Task: estimate the r²SCAN+rVV10 result for the Ir1 Se1 Sn1(11-1) surface (space group P2_1/c, no. 14).
Answer: surface energy 1.44 J/m²

Q: What does r²SCAN+rVV10 give for the (111) surface of InTe5 (space group Cm) (remark: perhaps lowered by a distortion)?
A: The surface energy is 0.29 J/m².

Q: What does r2SCAN meta-GGA give for the Ca1 Mn3 O12 Sr3 Ti1(010) surface (space group Pma2, no. 28) (remark: may be polar)?
A: The surface energy is 1.24 J/m².

Q: What does r2SCAN meta-GGA give for the Mo1 O32 Zr15(03-2) surface (space group P1, no. 1)?
A: The surface energy is 1.28 J/m².

Task: estimate the r²SCAN+rVV10 result for the (110) surface of MgCd7Te8 (space group F-43m).
Answer: surface energy 0.39 J/m²

Q: What does r²SCAN+rVV10 give for the C6H6O8N4F4(120) surface (space group P2_1/c, no. 14)?
A: The surface energy is 0.19 J/m².

Task: estimate the r2SCAN meta-GGA result for the spinel CdAl2Se4(110) surface (remark: may be polar).
Answer: surface energy 0.48 J/m²

Task: estimate the r2SCAN meta-GGA result for the (211) surface of Ta5Ge3 (space group I4/mcm).
Answer: surface energy 2.09 J/m²

Task: estimate the r2SCAN meta-GGA result for the Cr1 Si1 Zr1(210) surface (space group Pnma, no. 62) (without spin polarization).
Answer: surface energy 2.19 J/m²

Q: What does r²SCAN+U+rVV10 give for the Ni4 O12 Sb3 Sc1(001) surface (space group P1, no. 1) (remark: may be polar)?
A: The surface energy is 1.33 J/m².

Q: What does r2SCAN meta-GGA give for the (01-12) surface of Ba3Ga4O9 (space group R-3m) (remark: perhaps lowered by a distortion)?
A: The surface energy is 0.58 J/m².

Task: estimate the r²SCAN+rVV10 result for the (021) surface of GaAlTe3 (space group Cc).
Answer: surface energy 0.49 J/m²

Q: What does r2SCAN meta-GGA give for the S1 Se3 Ti3(11-20) surface (space group P6_3/m, no. 176)?
A: The surface energy is 0.78 J/m².

Task: estimate the r2SCAN meta-GGA result for the Pr1 Pt5(0001) surface (space group P6/mmm, no. 191).
Answer: surface energy 1.89 J/m²

Q: What does r2SCAN meta-GGA give for the La2 N3 W1(001) surface (space group C2/m, no. 12)?
A: The surface energy is 1.28 J/m².

Task: estimate the r2SCAN meta-GGA result for the Ba4 Li1 Mo2 N7(11-1) surface (space group P2/c, no. 13) (remark: may be polar).
Answer: surface energy 0.89 J/m²

Q: What does r2SCAN meta-GGA give for the B32 LiCd(331) surface?
A: The surface energy is 0.73 J/m².

Q: What does r2SCAN meta-GGA give for the Al2 Hf1 O5(110) surface (space group Cmcm, no. 63)?
A: The surface energy is 1.30 J/m².

Q: What does r²SCAN+rVV10 give for the Bi3 Sb1(10-14) surface (space group R3m, no. 160)?
A: The surface energy is 0.43 J/m².

Task: estimate the r2SCAN meta-GGA result for the LiNbO3-type MgSnO3(01-15) surface (remark: may be polar).
Answer: surface energy 1.92 J/m²

Q: What does r²SCAN+rVV10 give for the Pb8 Sn7 Te16 W1(021) surface (space group Cm, no. 8)?
A: The surface energy is 0.35 J/m².

Q: What does r2SCAN meta-GGA give for the (110) surface of Sm2Pd5Cu5 (space group Pmmm)?
A: The surface energy is 1.61 J/m².

Q: What does r2SCAN meta-GGA give for the Be1 Rh2 Ti1(100) surface (space group Fm-3m, no. 225)?
A: The surface energy is 2.80 J/m².

Task: estimate the r2SCAN meta-GGA result for the (021) surface of Ti3MoRe2 (space group Cmmm).
Answer: surface energy 2.58 J/m²